Computed values

grain boundary diffusion of Pt along the Σ5 (310)[001] symmetric tilt grain boundary in fcc Rh was studied in DFT (PBEsol) (remark: the same calculation in r2SCAN missed its lab check; may depend on the cell's width), where its barrier to platinum migration by an interstitial or interstitialcy mechanism along [001] equals 0.53 eV.